- one ruthenium atom adsorbed on a 1T-phase SnS2 monolayer, unreacted with the surface: DFT-PBEsol (remark: the same calculation in r2SCAN+rVV10 missed its lab check) energy required to remove the adatom from the surface to vacuum as a free atom 6.16 eV
- clean Si(001)-2x1, reaction SiH3CH3(g) → SiH2CH3* + H* (dissociative adsorption) at neighbouring atoms of two dimers in one row (bare Si and bare Si), 2.36 nm² cell: HSE06-D3(BJ)//r2SCAN+rVV10 (remark: r2SCAN+rVV10 missed its lab check on barriers; a state with two lone dangling bonds may have a lower, spin-polarized form) activation energy with respect to the adsorbed reactant 0.58 eV, transition state energy with respect to the isolated reactants -0.16 eV, ΔE‡_rev 2.06 eV, max(E_j − E_i) over all states i and later states j of the reaction path 0.58 eV